Computed values

| compound | space group | case | theory | remark | result |
|---|---|---|---|---|---|
| bismuth sodium titanate | P4mm | neutral V_{Ti} defect, relative to the pure elements, supercell of 40 atoms | WC | doubtful: it includes the strain energy of another functional's geometry | defect formation enthalpy ΔH_f 12.05 eV |
| Ba3SrTa2O9 | P-3m1 | Zn substituting for Ta, 1 in 4 | optPBE-vdW | doubtful: it includes the strain energy of another functional's geometry | substitution energy 10.94 eV |
| Ti2Ta4Nb | P-1 | - | r2SCAN | - | cell parameter a 2.849 Å; b lattice parameter 7.129 Å; cell length c 7.183 Å; density 12.17 g/cc; average nearest-neighbor distance ⟨d_NN⟩ 2.802 Å; minimum atomic pair distance r_min 2.793 Å |
| MgTl2SnS4 | I-42m | Ti substituting for Sn, 1 in 4 | GW (G0W0 from HSE06) | - | computed widest band gap in the vicinity of the Fermi level 2.108 eV; computed energy separation between the highest filled and lowest empty states 2.108 eV |
| Ag2SnGeBr6 | R3 | - | M06-2X | - | computed widest band gap in the vicinity of the Fermi level 5.863 eV; computed energy separation between the highest filled and lowest empty states 5.863 eV |
| CoPd | - | slab cut parallel to the (0001) plane, slab thickness ca. 8 Å, Miller indices {111} in the underlying cubic lattice, Pt substitution at the outermost Pd positions | rMS-RPBEl | - | computed electronic band gap 0.00 eV |
| InGa5As6 | P-4m2 | neutral Ga vacancy (site 2 of 3), 24-atom cell | EV93 | - | computed widest band gap in the vicinity of the Fermi level 0.647 eV; computed energy separation between the highest filled and lowest empty states 0.000 eV |
| BaPtPdIn2 | P4/nmm | neutral V_{Pd} defect, 30-atom supercell | r2SCAN | - | N(E) within ~0.4 eV of E_F 0.542 states/eV per atom |
| MgSc4Ag2Zn | R-3m | In substituting for Mg, 1 in 4 | PBEsol | - | substitution energy -1.05 eV |
| Cu4In3Sn | Pmm2 | Hg_{In} defect (site 2 of 3), 1 out of 12 | r2SCAN | - | cell parameter a 3.486 Å; b lattice parameter 4.140 Å; cell length c 9.741 Å; ⟨d⟩ from the doped site to its 7 NNs 2.796 Å; relative variation of the volume per atom -0.221 % |
| L10 CoPt | P4/mmm | Sc substituting for Co, 1 in 16 | r2SCAN | - | N(E) within ~0.4 eV of E_F 0.775 states/eV per atom; DOS spin polarization near E_F -62.30 %; net spin magnetic moment per cell 35.65 Bohr magnetons; maximum spin magnetic moment on a single atom 2.182 Bohr magnetons |
| rock-salt neptunium monotelluride | - | (110) surface, 6.5 Å thick | MACE-MPA-0 (machine-learned potential) | - | γ_surf 0.81 J/m2 |